Simulation summary

formula  theory  remark  result
MgS(100)/Ca₂GeO₄(100)  r2SCAN+rVV10  -  work of separation 0.606 J/m²; shortest distance across 2.11 Å; interface dipole 2.20 eV
P42/mnm TiO2(100) on P42/mnm GeO2(110), fit 4  r2SCAN+rVV10  -  work of separation 0.442 J/m²; shortest distance across 2.29 Å; interface dipole 0.812 eV
Dy(0001)/SrF₂(111)  r2SCAN+rVV10  this method failed a lab check: work of separation  work of separation 0.787 J/m²
MoSi₂(001)/perovskite CaSnO₃(001)  r2SCAN+rVV10  this method failed a lab check: work of separation  work of separation 2.74 J/m²
Fm-3m CoSi2(111) on P42/nmc ZrO2(101)  r2SCAN+rVV10  this method failed a lab check: work of separation  work of separation 1.87 J/m²
KI(100)/ZnO(101̄0)  r2SCAN+rVV10  -  work of separation 0.808 J/m²; shortest distance across 2.56 Å; interface dipole -1.37 eV
InAs(111)A/MgBe₂N₂(0001)  r2SCAN+rVV10  -  work of separation 0.505 J/m²; shortest distance across 2.73 Å; interface dipole 0.725 eV
Th(111)/CuS(0001)  r2SCAN+rVV10  -  work of separation 3.91 J/m²; shortest distance across 2.73 Å; contact potential -0.161 eV